Simulation summary

Cd2SeBr2 (space group P-3m1, no. 164) by HSE06+D3 => computed direct band gap 1.81 eV, D_calc 6.02 g/cm³, energy relative to competing phases 24 meV per atom
rocksalt lutetium bismuthide by PBEsol => product λ⟨ω²⟩ of EPC constant and mean square phonon frequency 19 meV², logarithmically averaged phonon energy ħω_log 10.1 meV
LiZnAl2 (space group P4/mmm, no. 123) by linear response in PBEsol => electron-phonon coupling constant λ 0.39
Li3FeMoO5 (space group P-1) by r2SCAN => D_calc 4.66 g/cm³, energy relative to competing phases 31 meV per atom, atomization energy per atom 4.99 eV/atom
WOSCl (space group C2, no. 5), gap: HSE06, wavelength: 589, thickness: 500 by r2SCAN+rVV10 with independent particles and HSE06's gap, at long wavelengths => independent-particle refractive index in the long-wavelength limit 2.56, long-wavelength birefringence in the independent-particle approximation 0.234
Na4CdAs2 (space group R-3m, no. 166) by r2SCAN+rVV10 => static relative permittivity 9
Pd2Ga (space group Pnma, no. 62) by r2SCAN => net magnetic moment μ 0.0 μB/atom
In2Sn17 (space group R3, no. 146) by r2SCAN+rVV10 => formation energy from the elements 0.0 eV/atom
Ag2SrO2 (space group I41/amd) by r2SCAN => cell volume per atom 17 Å^3/atom
cesium selenocyanate (space group P4/nmm, no. 129) by r2SCAN, of the electrons alone, at long wavelengths => optical birefringence 0.329, refractive index n 1.698
PbSi3O8 (space group Immm, no. 71) by r2SCAN => conduction-band density of states effective mass 0.35 mₑ, m*_e along the lightest axis 0.29 mₑ, largest principal value of the conduction-band effective mass tensor 0.49 mₑ, splitting between the lowest and next conduction bands at the conduction band minimum 2.21 eV, hole DOS mass 1.60 mₑ, lowest hole effective mass in any crystal direction 1.19 mₑ
LiMgZn3P3 (space group Cm, no. 8) by r2SCAN+rVV10 => cell volume per atom 17 Å^3/atom